Ag₃AsO₄ (P4̄3n) | r2SCAN (remark: doubtful) | average DOS within approximately ±0.4 eV of the Fermi level: 0.213 states/eV per atom
Y₂Rh₅P₂ (P4/mmm), neutral Rh vacancy (14-fold site), 36-atom cell | HSE06 | average DOS within approximately ±0.4 eV of the Fermi level: 0.312 states/eV per atom